At the r2SCAN with HSE06 band edges level, a Ca_K center in potassium tetrahydroborate [P42/nmc] (remark: further charges may be stable) shows a (+1/0) donor level above the valence band of 5.84 eV and a (+1/0) donor level below the conduction band of 1.56 eV.

According to r2SCAN+rVV10 with HSE06 band edges, a V_Cd center in ordered Mg0.25Cd0.75S [P-43m] (optimal growth conditions for forming the defect) (remark: further charges may be stable) has a defect formation energy with E_F halfway between the VBM and CBM of 2.31 eV.

According to r2SCAN+rVV10, the (010) surface of Bi3GaS6 [Cmc21] (ending in 2 S over S and 3 Bi) has a position of filled surface states above the valence band edge of 0.20 eV and a half the trace of the surface stress tensor (tensile positive) of -0.4 N/m.

According to r2SCAN+rVV10, the (001) surface of FeSb2Se4 [C2/m] (terminated by Se over Sb) has a mean surface energy γ of 0.21 J/m² and an average tensile surface stress (τ_11 + τ_22)/2 of 0.3 N/m.

At the r2SCAN with HSE06 band edges level, interstitial O in HfTiO4 [P-1] shows a number of unpaired electrons per defect of charge +2 of 0.00, a number of unpaired electrons per defect of charge +1 of 1, a number of unpaired electrons per defect of charge 0 of 0.00 and a number of unpaired electrons per defect of charge -2 of 0.00.

According to DFT-r2SCAN, the (010) surface of Ba2Ca(HPO4)2(H2PO4)2 [P21/c] (ending in H over O, O, PO and H, from the bulk band edges) has an ionization potential (IP) of 7.36 eV.

According to DFT-r2SCAN, the (110) surface of Sr-Ru-Ga compound Sr3Ru4Ga4 [I-43m] (terminated by a half-occupied layer of Sr over Ga) has an E_surf of 1.22 J/m².

At the DFT-r2SCAN level, the (0001) surface of strontium iridium phosphide SrIr2P2 [P3221] (terminated by a half-occupied layer of Ir over P, from the bulk band edges) shows a CBM depth below vacuum of 3.59 eV.

At the DFT-r2SCAN level, a neutral O vacancy in ZnO2 [Pa-3] (O-rich) shows a formation energy of the unrelaxed defect of 1.41 eV and a net magnetic moment change Δμ of 0.0 μ_B.

According to DFT-HSE06, a Na_i center in c-elemental silicon (remark: shallow levels aren't counted) has an energetically favoured charge state throughout the gap of 1 e.

At the r2SCAN+U level, a chemically disordered alloy of GdTi0.375Al0.625O3 [Pnma] shows a ΔE_f of -3.60 eV/atom.

At the r2SCAN with HSE06 band edges level, a F_Se center in CuAgGeSe3 [Cc] (4a site, fractional coordinates 0.4, 0.25, 0.1, growth limit where the defect forms most readily) (remark: further charges may be stable) shows a defect formation energy with E_F halfway between the VBM and CBM of 0.78 eV.

At the r2SCAN with HSE06 band edges level, a Co_Zr center in Ba7ZrB6O18 [R-3] shows a free-to-bound emission linewidth at 300 K (electron capture in charge state -1) of 0.72 eV.

At the DFT-r2SCAN level, the (001) surface of Li4P2O8·4H2O [P21/c] (terminated by H (out of OH) over O (out of OH), O, H, H, H, O, PO, LiO, O, 2 Li, O, LiO, PO, O, H, H, H, O, OH, OH and O) shows an outward relaxation of surface H atoms relative to the slab center of 0.01 Å.

According to r2SCAN+rVV10 with HSE06 band edges, a V_Cl center in C4H2Cl2N4O2 [C2/c] (8f site at (0.16, 0.24, 0.36), in equilibrium with the host's decomposition products) (remark: further charges may be stable) has a formation energy E_f of the defect with charge +1 for a Fermi level at the top of the valence band of 2.08 eV, a formation energy E_f of the defect with charge 0 for a Fermi level at the top of the valence band of 2.60 eV and a formation energy E_f of the defect with charge -1 for a Fermi level at the top of the valence band of 6.31 eV.

At the DFT-HSE06 level, an In_Sn center in aluminum tin selenide Al4SnSe7 [Pc] shows a (+1/0) donor level above the valence band of 1.15 eV, a (+1/0) donor level below the conduction band of 2.06 eV, a (0/−1) acceptor level above the valence band of 1.20 eV and a (0/−1) acceptor level below the conduction band of 2.01 eV.